{"compound": "Cd2SiGeP4", "space_group": "I-4", "method": "MS1", "hole mass (harmonic mean over directions) [m_e]": 0.308}